According to DFT (r2SCAN), monoclinic ZnGeO3 (C2/m, No. 12) has a magnetic moment of 0.00 μB/atom.
According to r2SCAN+rVV10, triclinic CuCsTeS7 (P-1, No. 2) has a magnetic moment of 0.00 μB/atom.
At the r2SCAN+rVV10 level, hexagonal BiCa2I (P63/mmc, No. 194) shows a magnetic moment of 0.00 μB/atom.
According to DFT (r2SCAN), Mg4S5Cl6 (P-1) has a magnetic moment of 0.00 μB/atom.
At the DFT (r2SCAN) level, orthorhombic Al5O10As (Pmn21, No. 31) shows a magnetic moment of 0.00 μB/atom.
According to r2SCAN+rVV10, triclinic Bi8Mo4O25 (P1, No. 1) has a magnetic moment of 0.00 μB/atom.
At the r2SCAN+rVV10 level, hexagonal Al2Tl2Cd2Ti9C5 (P-6m2, No. 187) shows a magnetic moment of 0.00 μB/atom.
At the DFT (r2SCAN) level, trigonal Ir3Ge2 (P-3m1, No. 164) shows a magnetic moment of 0.00 μB/atom.
At the r2SCAN+rVV10 level, trigonal Rb2O (P-3m1, No. 164) shows a magnetic moment of 0.00 μB/atom.
At the r2SCAN+U+rVV10 level, triclinic Cu11O12 (P-1, No. 2) shows a magnetic moment of 0.00 μB/atom.
According to r2SCAN+rVV10, In2GaAlP4 (Pc) has a magnetic moment of 0.00 μB/atom.
According to r2SCAN+rVV10, cubic Rh2CuTe4 (Fd-3m, No. 227) has a magnetic moment of 0.00 μB/atom.
At the DFT (r2SCAN) level, Ca3Al2Ge2 (Immm) shows a magnetic moment of 0.00 μB/atom.
At the DFT (r2SCAN) level, hexagonal GaV3C2 (P63/mmc, No. 194) shows a magnetic moment of 0.00 μB/atom.
At the OFR2 level, monoclinic PtPd3Sb4 (C2/m, No. 12) shows a magnetic moment of 0.00 μB/atom.
According to DFT (r2SCAN), monoclinic Co2LaNaO5 (P21/m, No. 11) has a magnetic moment of 0.00 μB/atom.